{"compound": "Y2GeAs", "space_group": "Cmcm", "system": "(010) surface plane, 11.1 Å thick film", "method": "r²SCAN", "calculated energy band gap [eV]": 0.0}